Crystal & Symmetry & System & measured & Theory & Remark & Result \\
\hline
Hg4Sb & R-3m & at 4.5 GPa & - & AM05 & - & density of states N(E) averaged over approximately E$_F$ ± 0.2 eV 0.360 states/eV per atom \\
Ruddlesden-Popper Sr$_3$Fe$_2$O$_6$ & - & ε$_{biax}$ = +2.4% in the (110) plane & - & GGA-PBE & - & lattice parameter a 3.921 Å; cell parameter along the c axis 20.70 Å; volumetric mass density 4.914 g/cc; average nearest-neighbour interatomic distance 2.139 Å; shortest O–neighbor distance in the first coordination shell 1.949 Å; largest O–ligand distance in the first coordination shell 1.986 Å \\
Fe1 Mn1 Ni6 & P4/mmm & ε$_{biax}$ = +1.5% in the (001) plane & - & GGA-PBE & - & density of states N(E) averaged over approximately E$_F$ ± 0.2 eV 0.723 states/eV per atom; spin polarisation near the Fermi level -43.72 %; largest local spin magnetic moment μ$_{spin}$ 3.391 Bohr magnetons; strain energy 3.388 meV per atom; average of the two in-plane principal stresses (tension taken as positive) 3.247 GPa \\
Ge4 S1 Se1 Te2 & Pm & - & - & rev-vdW-DF2 & doubtful & lattice parameter a 4.503 Å; cell parameter along the c axis 11.29 Å \\
Al1 Cd1 In1 Te4 & - & nanosheet & - & TPSS & - & EA 4.16 eV \\
LiGaO2 & I41/amd & - & LiGaO2 (orthorhombic, Pna21): band gap 5.6 eV & HSE06@PBE & - & theoretical min. direct gap 5.336 eV \\
NbVP2 & Imm2 & - & - & GGA-PBE & - & mean atomic volume 14.7 Å^3/atom \\
Al1 Ga1 In4 Sb6 & P3m1 & (0001) in-plane biaxial strain of -2.4%, no out-of-plane cell relaxation & - & GGA-PBE & - & average nearest-neighbour interatomic distance 2.741 Å; shortest Ga–neighbor distance in the first coordination shell 2.671 Å; largest Ga–ligand distance in the first coordination shell 2.719 Å \\